Simulation summary

When L12 ScIr$_3$ (#221) is calculated with HSEsol, the atomic volume is 14.6 Å³/atom.

When Ca$_3$SnSe$_4$ (#123) is calculated with AM05, the atomic volume is 26.0 Å³/atom.

We ran GAM on YPd$_2$Ge$_2$ (#139) and found that its atomic volume is 18.7 Å³/atom.

We ran mBEEF on AlIn$_2$Se$_2$P$_2$ (#12) and found that its atomic volume is 22.5 Å³/atom.

We ran AM05 on WTaTiC$_3$ (#174) and found that its atomic volume is 10.7 Å³/atom.

We ran hybrid DFT (HSE06) on Al$_2$Se$_2$Te (#109) (pressure: 4 GPa) and found that its atomic volume is 25.5 Å³/atom.

We ran r²SCAN-L on Al$_3$In$_3$P$_4$As$_2$ (#156) and found that its atomic volume is 23.8 Å³/atom.

We ran DFT (r2SCAN) on Zn$_2$FeH$_6$ (#225) and found that its atomic volume is 6.7 Å³/atom.

When LiAgAl2S4 (I-4) is calculated with DFT (r2SCAN), the atomic volume is 20.5 Å³/atom.

We ran DFT (r2SCAN) on Cu$_2$RhAl$_3$ (#65) and found that its atomic volume is 13.0 Å³/atom.

We ran SevenNet-0 (machine-learned potential) on Rb$_3$ScBr$_6$ (#148) and found that its atomic volume is 39.8 Å³/atom.

When Hf$_2$O (#164) is calculated with DFT (r2SCAN), the atomic volume is 15.3 Å³/atom.

We ran DFT (r2SCAN) on Ta2Nb2Co4SiGe3 (I-42m) and found that its atomic volume is 15.0 Å³/atom.

When GaAlSeS (#156) is calculated with PET-OMAD-S+D3(BJ) (machine-learned potential), the atomic volume is 21.5 Å³/atom.

We ran DFT (PBEsol) on SrMg2O3 (Immm) and found that its atomic volume is 12.1 Å³/atom.

We ran DFT (PBEsol) on Ni2PdS4 (Cmmm) and found that its atomic volume is 15.0 Å³/atom.